Q: What does PET-OMat-S (machine-learned potential) give for Pb4HgS4Se (space group Cm)?
A: The E_form is -0.45 eV per atom.

Q: What does LDA give for Zr4S7Se (space group R3m) (remark: doubtful: it includes the strain energy of another functional's geometry)?
A: The E_form is -1.60 eV per atom.

Q: What does r2SCAN give for WNbS2Te2 (space group P-6m2) (remark: doubtful: it includes the strain energy of another functional's geometry)?
A: The E_form is -0.54 eV per atom.

Task: estimate the r2SCAN result for ZrSi3C2Ge2 (space group Cmm2).
Answer: E_form 0.13 eV per atom

In experiments on YAlO3 (perovskite, Pnma), the formation enthalpy is -1813.4 kJ/mol (298 K).
Task: estimate the LAK result for hexagonal yttrium monoaluminate (space group P63/mmc) (remark: doubtful: it includes the strain energy of another functional's geometry).
Answer: E_form -3.57 eV per atom

Q: What does PET-MAD-S 1.6 (machine-learned potential) give for ZnAu2Sb2 (space group I4/mmm)?
A: The E_form is 0.24 eV per atom.

Task: estimate the PBE result for Hf3SiO8 (space group Cmmm) (Pmmm order).
Answer: E_form -3.26 eV per atom

Task: estimate the PET-MAD-S 1.6 (machine-learned potential) result for AuAgZn2 (space group Fm-3m).
Answer: E_form -0.16 eV per atom